DFT results

HSE06 gives wz-AlN:In,Y with 8.33% In and 8.33% Y as percentages of all cation sites (fully relaxed, single Al40In4Y4N48 SQS) (remark: the same calculation in r2SCAN+rVV10 missed its lab check) a high-frequency dielectric constant perpendicular to the c axis of 4.52 and a high-frequency dielectric constant parallel to the c axis of 4.68. r²SCAN gives Pd_Ga in beta-Ga2O3 (lowest-energy configuration for each charge state) (remark: the supercell may bias an open shell's anisotropy; not checked against measurements) a lowest eigenvalue of the elastic dipole tensor in charge state 0 (positive for lattice expansion) of 3.2 eV, a P2 (q = 0), elastic dipole tensor eigenvalue with P1 ≤ P2 ≤ P3 (positive for expansion) of 4.4 eV and a largest eigenvalue of the defect force-dipole tensor at charge 0 (positive when the defect expands the lattice) of 9.2 eV. harmonic transition-state theory on rev-vdW-DF2 gives CH3O_ad → CH3_ad + O_ad on PtSi (011) (Si-terminated, axes b < a < c) (remark: this method missed its lab check on barriers) a base-10 logarithm of the forward reaction rate constant in s⁻¹ at 200 °C of -10.0, a base-10 logarithm of the forward reaction rate constant in s⁻¹ at 300 °C of -6.0 and a base-10 logarithm of the forward reaction rate constant in s⁻¹ at 400 °C of -3.3. ωB97M-V//ωB97X-D3(BJ) predicts that the gas-phase dissociation triaz⁺ → (CH3)2CHNNNC(CH3)2⁺ + H (parent molecule: the neutral radical of the 1,3-diisopropyltriazenido ligand) (remark: not checked against measurements) has a ΔE of dissociation at 0 K of 2.71 eV. rev-vdW-DF2 on r2SCAN+rVV10 geometries predicts that an isolated Sr atom on unsupported graphene with a divacancy whose rim has 4 C sites occupied by O (remark: the same calculation in r2SCAN+rVV10 missed its lab check) has a binding energy at the global-minimum site with respect to the free atom, positive if bound of 2.16 eV and an energy of the lowest-energy site referenced to the adatom on the pristine sheet of -1.23 eV. LAK + Landauer transport predicts that Al solute at the bcc Mo Σ13 (510)[001] STGB (taking the place of molybdenum atoms, 3.95 solute atoms per square nanometre) (remark: the same calculation in r2SCAN missed its lab check on pure metals' clean boundaries; the solute changed the boundary's structure; may not be converged) has an excess specific resistance relative to the clean boundary of 0.418 fΩ m², an AR of 1.04 fΩ m², a mean electron reflectance of 55.5 % and a Landauer G/A of 0.5321 ×10¹⁵ S/m². r2SCAN+rVV10 predicts that one Li atom on free-standing pristine monolayer 1T-HfSe2 (at the transition state for passing through) (remark: the spin state depends on the k-mesh) has a Hirshfeld atomic spin moment, Li of 0.00 μB and a total spin moment of the cell of 1 μB. r²SCAN predicts that B_i in beta-MoSi2 (P6222) (remark: the spin is unsure; a lower state may be missing) has a number of unpaired spins in charge state +3 of 0.0 and a number of unpaired spins in charge state +2 of 1. r2SCAN on r2SCAN+rVV10 geometries gives reacted SiH2Cl2 (split into ClH4NSi (with NH2 from the slab, with no bond to the surface) and Cl (on Si)) on Si(100)(2×1) with 0.5 ML NH2 and 0.5 ML H paired on each dimer, with NH2 confined to one side of the row (areal coverage of 0.85 per square nanometer) (remark: other products may be lower) a vacuum level (VL) shift due to the adsorbate, referenced to the adsorbate-free surface of 0.45 eV. transition-state theory on HSE06-D3(BJ)//r2SCAN+rVV10 gives the reaction Mo(CO)6 → Mo(CO)5* + CO at a full inhibitor layer of HCOOH (bound by HCOOH + NH2* → CHO2* + NH3; 4.3 per nm²) on amorphous Si3N4 surface with 4.3 NH2 nm⁻² and 4.3 NH nm⁻² (lateral cell area 1.16 nm², under 10 Pa of gas) (remark: not checked against measurements; an unconfirmed saddle; its edge-sharing tetrahedra may be unusually reactive; one patch of a glass that a learned potential made; the slab has a lower form; with estimated vibrations) a log10(k/s⁻¹) from the adsorbed state at 250 °C of -0.3. optB88-vdW//r2SCAN+rVV10 gives the reaction [C4H10O3Si]H* + MoCl5 → [C4H10O3Si]MoCl4* + HCl at a full inhibitor layer of butyltrihydroxysilane (bound by Si(nBu)(OH)3 → SiC4H11O3* + ½ H2; 5.4 per nm²) on bare W(110) (1.48 nm² cell) (remark: not checked against measurements) an overall reaction energy, separated reactants to separated products of 0.68 eV. HISS predicts that W_Zr in monoclinic ZrO2 (net spin moment: 1 μB for charge +1, 2 μB for charge 0) (remark: the host also self-traps holes; such values missed their lab check) has an emission linewidth at 0 K for hole capture by the 0 charge state of 0.57 eV. transition-state theory on HSE06-D3(BJ)//r2SCAN+rVV10 with a CCSD(T) cluster correction gives the reaction O-MoCl4* + HCOOH → O-MoCl3(O2CH)* + HCl (co-reactant's ligand exchange; following O-H* + MoCl5 → O-MoCl4* + HCl; the grafted Mo is bonded to one O of the surface) on α-cristobalite SiO2(101) with 4.9 single silanols per nm² (1.63 nm² cell) (remark: r2SCAN+rVV10 missed its lab check on barriers; a lower path may exist) a log10 of the rate in s⁻¹ per unoccupied site for gas-phase reactant at 1 Torr crossing the barrier at 100 °C of 1.5, a log10 of the rate in s⁻¹ per unoccupied site for gas-phase reactant at 1 Torr crossing the barrier at 200 °C of 1.4, a log10 of the rate in s⁻¹ per unoccupied site for gas-phase reactant at 1 Torr crossing the barrier at 300 °C of 1.4, a log10 of the rate in s⁻¹ per unoccupied site for gas-phase reactant at 1 Torr crossing the barrier at 400 °C of 1.5, a log10 of the rate coefficient in s⁻¹ for crossing the barrier out of the adsorbed state at 100 °C of 2.8 and a log10 of the rate coefficient in s⁻¹ for crossing the barrier out of the adsorbed state at 200 °C of 5.0. ωB97M-V//ωB97X-D3(BJ) predicts that an intermediate of the gas-phase silylation Ir(CH2CHCH2)(CO)3 + Si2H6 → Ir(SiH3)(CO)3 + SiH3CH2CHCH2 (singlet, whose only reacting bonds are the old Ir-C and the new Ir-Si) (remark: not checked against measurements) has an enthalpy minus the summed enthalpies of the isolated reactants, all at 298 K of -91.1 kJ/mol. LAK gives intermetallic YRh3 (P63/mmc) (after r2SCAN structural relaxation) a product of bulk resistivity and electron mean free path for current along a, with constant mean free path of 11.7 ×10⁻¹⁶ Ω m², a ρ₀λ product along c (constant mean free path approximation) of 15.1 ×10⁻¹⁶ Ω m² and a ρ0λ from the directionally averaged conductivity in the constant-mean-free-path approximation of 12.6 ×10⁻¹⁶ Ω m². PBEsol predicts that vacancy-mediated C diffusion on the O sublattice in cubic Sc2O3 (Ia-3) (path: the lowest for long-range travel, charge 0) (remark: not checked against measurements) has a migration barrier of 2.30 eV. r2SCAN on HSE06 geometries predicts that the (B_Si + O_C) complex in 4H-SiC (P63mc) (4H polytype, charge 0, spin 1/2, on the hexagonal site of C and the quasi-cubic site of Si, about Cs symmetry, nucleus: Si with 4 C at 1.88 to 1.90 Å, 3.06 Å from the atom with the most spin, mean of 2 alike) has a Voronoi spin population of the atom of 0.022 electrons. scalar-relativistic r2SCAN gives the Rh + Hf system (two neutral atoms in free space) (lowest-lying state found, rV(r)/(Z_1Z_2) in atomic units) (remark: not checked against measurements; lacks spin-orbit coupling, which matters here) a φ(r = 1.8 Å) of -0.000120 and a φ(r = 2 Å) of -0.000213. r2SCAN-D4/SMD//B3LYP-D4 gives the reaction H2O2 + SiH(GeH3)(SiH3)2 → H2O + SiH(GeH3)(SiH3)(OSiH3) in aqueous solution (1 M undissociated species in pure water, implicit solvent only) (remark: checked against only a few measurements) a ΔG of reaction (25 °C) of -466.4 kJ/mol. r2SCAN+rVV10 gives H2O adsorbed on bare AlN(10-10) (coverage 1.08 per nm², reacted: split into OH (on Al) and H (on N), 1 O-H bond opened) a shortest bond from adsorbate O to surface Al of 1.72 Å and a shortest bond from adsorbate H to surface N of 1.02 Å. PBEsol predicts that interstitial Na in zinc-blende GaAs (F-43m) (in the lowest form on its migration path) (remark: the same calculation in r2SCAN missed its lab check) has a charge-state +1 relaxation volume, Fermi level pinned to the valence band edge of 16.8 Å^3 and a relaxation volume in charge state +1 with the Fermi level at the conduction band minimum of 33.9 Å^3. LAK on r2SCAN geometries gives a Ga atom (bonded to 4 O at 1.82 to 1.95 Å) in amorphous In-Ga-Zn oxide (In:Ga:Zn = 1:2:1) (defect-free, quenched sample 3) (remark: such values missed their lab check; a learned potential made the glass) a ⁷¹Ga C_Q of 21.5 MHz. HSE06-D3//r2SCAN+rVV10 predicts that CF2 on a GaN(0001) slab with OH on three out of four top Ga atoms and H2O on the others (coverage 0.95 per nm², reacted: CHF2 (with H from the surface, on O)) (remark: not checked against measurements; the slab has an unscreened polarization field; the surface is metastable, as it has a lower form; other products may be lower) has an energy change on reactive adsorption of the gas-phase molecule (negative if exothermic) of -3.00 eV. ωB97M-V/SMD//B3LYP-D4 gives the third intermediate in the aqueous oxidation of the Ga-P bond of Ga(OH)2(H2O)-PH2 (a cluster model of GaP) by H2O2 with H3O⁺ (3 further explicit waters, etchant at 1 mol/L, its parts already together, multistep oxidation; at this point: with the bond whole and a new group other than water on the metal after the oxidant has split) a Ga-P Wiberg bond order (bond to the leaving group) of 0.74, an IAO atomic charge at the Ga centre of 1.12 e and an IAO charge on the leaving P of 0.92 e.